## alpha-P₄S₄
r²SCAN+rVV10 with independent particles and HSE06's gap, at 589 nm results
birefringence Δn at 589 nm for a photon energy below the direct gap: 0.072
n at 589 nm (for ħω < direct Eg): 2.62

## intermetallic LiPdZn₂ [Fm3̄m]
r²SCAN results
volume per atom: 13.7 Å^3/atom

## SnO₂ (tin oxide) [C2/m]
LDA results
remark: without LO-TO splitting
highest Γ-point phonon frequency: 754 cm^-1
lab value: SnO2 (rutile, P42/mnm): highest zone-centre phonon = 776 cm⁻¹ (single crystal, B2g, Raman)

## LuAlMoO₆ (lutetium aluminum molybdenum oxide) [P321]
a learned potential, on a structure that the potential relaxed and DFT didn't results
mean atomic volume of the structure optimised with a machine-learned potential and not with DFT: 11.01 Å^3/atom
formation energy from a machine-learning potential on its own relaxed structure without DFT relaxation: -2.922 eV/atom
MLIP energy above competing phases (MLIP-relaxed structure, no DFT relaxation): 100 meV/atom

## Mg₃Ti₃C₂O₄ [P3̄m1]
PBEsol results
magnetization M: 0.00 μB per atom

## YBi₂O₄I [P4/mmm]
r²SCAN+D4 results
ΔEf: -2.14 eV/atom

## BaSiS₃ [Pnma], temperature: 300
Boltzmann equation in PET-MAD, on a structure that the potential relaxed and DFT didn't results
direction-averaged lattice thermal conductivity at 300 K from the phonon BTE with a machine-learning interatomic potential: 1.43 W m⁻¹ K⁻¹
highest principal lattice thermal conductivity at 300 K from the Peierls–Boltzmann equation with a machine-learned force field: 2.28 W m⁻¹ K⁻¹
lattice thermal conductivity along the least conductive direction at 300 K (BTE, machine-learned potential): 0.89 W m⁻¹ K⁻¹
ratio of maximum to minimum directional lattice thermal conductivity at 300 K from the Boltzmann transport equation with a machine learning interatomic potential: 2.55
Tr(κL)/3 of the isotope-pure crystal at 300 K from the phonon Boltzmann equation with an ML interatomic potential: 1.45 W m⁻¹ K⁻¹
average phonon broadening relative to mode frequency at 300 K from the BTE with a machine-learning force field: 3.6 %

## Cs₄K₂(O₂)₃ [Immm]
HSE06 results
calculated Eg^dir: 3.29 eV

## NiAlSi₂ (nickel aluminum silicide) [R3̄m]
r²SCAN+rVV10 results
ρ_calc: 3.89 g/cm^3
signed distance to the hull of all other phases (positive above): 16 meV/atom
E_coh: 4.95 eV/atom
total density of states (TDOS) at EF: 0.22 per eV per atom

## intermetallic MgIr₂Al [Fm3̄m]
PBEsol results
magnetization M: 0.00 μB per atom

## Na₃TaTe₄ (sodium tantalum telluride) [I4̄3m], compare: mixture
PBE results
band-gap energy calculated with the Perdew–Burke–Ernzerhof functional: 0.84 eV

## Cu₄TiSe₄ (copper titanium selenide) [P4̄3m]
DD-r²SCANH with spin-orbit coupling results
bandgap difference (lowest direct − fundamental, DD-r2SCANH): 0.11 eV

## HfZrO₄ (hafnium zirconium oxide) [P2₁/c]
r²SCAN results
ρ_calc: 8.27 g/cm^3
signed distance to the hull of all other phases (positive above): 15 meV/atom
E_coh: 7.66 eV/atom

## NdRe₆Si₂ (neodymium rhenium silicide) [I4/mmm]
PBEsol, at 300 K with vibrations results
mean atomic volume at T = 300 K from the PBEsol functional with lattice vibrations: 16.18 Å^3/atom

## LuSe₂S [Cmcm]
vdW-DF3-opt2 results
magnetization M: 0.00 μB per atom

## intermetallic Mg₂RhPt [Fm3̄m]
r²SCAN results
ρph(300 K) along the best-conducting direction (r2SCAN): 3.65 μΩ·cm
maximum-to-minimum directional resistivity ratio from the r²SCAN functional: 1
phonon-limited resistivity at 77 K from the Ziman formula (r2SCAN): 0.63 μΩ·cm
phonon-limited (1/ρ)(dρ/dT) at T = 300 K from r2SCAN: 0.36 % per K
Drude mean free time of electrons at 300 K from the r2SCAN functional: 33.5 fs
intraband plasma energy at the r2SCAN level: 6.33 eV

## intermetallic TiAl₃ [I4/mmm]
r²SCAN results
ρ_calc: 3.43 g/cm^3
signed distance to the hull of all other phases (positive above): -67 meV/atom
E_coh: 4.30 eV/atom
total density of states (TDOS) at EF: 0.31 per eV per atom
lab value: TiAl3 (D0_22, I4/mmm): density = 3.45 g/cm³

## KLaRu4P4 [P4/mmm]
isotropic Eliashberg theory in r²SCAN results
isotropic Migdal–Eliashberg critical temperature: 0.0 K

## ThB₂C [Pmma]
PBE results
current spin polarization P (majority minus minority): 0.0 %

## CsMnAuTe₂ (cesium manganese gold telluride) [Cmme]
r²SCAN+rVV10 results
magnetization M: 0.00 μB per atom

## ScCuAsBr [P-3m1]
r²SCAN results
high-frequency dielectric constant: 9.37
minimum optical phonon frequency at q = 0: 34 cm^-1
maximum zone-center phonon frequency with LO-TO splitting: 288 cm^-1
mean infrared-active phonon frequency: 152 cm^-1

## IrSCl [Pmmn]
r²SCAN+rVV10 results
area-normalized exfoliation energy: 18.2 meV Å⁻²

## Sn₂NbS₂ (tin niobium sulfide) [R3m], wavelength: 633, thickness: 10
r²SCAN results
lowest plasma energy ħω_p over all polarisations: 2.81 eV
ωp,mid/ωp,max (principal values): 1
spectral width of the transparent region above the lowest plasmon frequency: 0.00 eV
reflectance at 633 nm: 60 %
LSPR quality factor −ε′/ε″ (λ = 633 nm): 0.38
CIE 1976 lightness (L*): 81

## AlVO₄ (aluminum vanadium oxide) [C2/m], temperature: 600
Boltzmann equation in PET-MAD, on a structure that the potential relaxed and DFT didn't results
direction-averaged lattice thermal conductivity at 600 K from the phonon BTE with a machine-learning interatomic potential: 6.90 W m⁻¹ K⁻¹
highest principal lattice thermal conductivity at 600 K from the Peierls–Boltzmann equation with a machine-learned force field: 9.61 W m⁻¹ K⁻¹
lattice thermal conductivity along the least conductive direction at 600 K (BTE, machine-learned potential): 4.80 W m⁻¹ K⁻¹
ratio of maximum to minimum directional lattice thermal conductivity at 600 K from the Boltzmann transport equation with a machine learning interatomic potential: 2.00
Tr(κL)/3 of the isotope-pure crystal at 600 K from the phonon Boltzmann equation with an ML interatomic potential: 6.91 W m⁻¹ K⁻¹
average phonon broadening relative to mode frequency at 600 K from the BTE with a machine-learning force field: 3.6 %

## Sr₂HgS₃ (strontium mercury sulfide) [C2/m]
HSE06 results
volume per atom: 29.8 Å^3/atom

## PbZrS3 [Pnma]
r²SCAN results
ΔEf: -1.32 eV/atom

## NaSbP₂S₆ [P2₁]
G₀W₀@r²SCAN (with r²SCAN's spin-orbit coupling added) results
minimum vertical band gap from one-shot GW with spin-orbit coupling: 3.53 eV
lowest direct bandgap relative to the fundamental bandgap (one-shot GW with spin-orbit interaction): 0.12 eV

## Rb₂PoBr₆ [I4/m]
r²SCAN+rVV10 results
ΔEf: -1.26 eV/atom

## SnBrF [Ama2]
G0W0 with spin-orbit coupling results
calculated electronic band gap: 4.61 eV

## NaLi₃MoO₅ (sodium lithium molybdenum oxide) [Cc]
at 0 K, r²SCAN+rVV10 results
maximum clamped Pockels coefficient r^S: 4.18 pm/V
clamped Pockels figure of merit n³r maximised over direction: 29.2 pm/V
maximum ratio of clamped n³r to the dielectric constant in the field direction: 2.16 pm/V

## intermetallic CaCuGa [Pnma]
r²SCAN results
volume per atom: 19.3 Å^3/atom

## InGa₂Se₃ (indium gallium selenide) [C2/m]
r²SCAN results
calculated Kane energy parameter of the lowest vertical band-to-band transition: 1.98 eV
calculated blueshift of the optical absorption onset from the electronic band gap: 0.52 eV